Simulation summary

r²SCAN gives an O atom (bonded to 3 In and 1 Ga; to 2 In and 1 Ga without the defect; 3.19 Å from the defect) at an O vacancy holding one H (charge +1; as H on metal; the missing O was bonded to 1 In, 1 Ga and 1 Zn; nearest metals Zn at 1.8 Å, In at 2.0 Å, Ga at 2.8 Å, Zn at 3.0 Å and Zn at 3.3 Å) in low-density non-crystalline InGaZnO4 (mass density 5.24 g/cm³) (remark: not checked against measurements; a learned potential made the glass; the structure isn't a minimum in HSE06; without the cell's charged background, about 0.2 eV higher per unit of positive charge; with the core hole its sign may differ) an initial-state O 1s binding-energy shift (relative to its element's mean in the defect-free film) of 0.84 eV and an initial-state O 1s binding-energy shift (relative to the same atom without the defect) of 0.17 eV.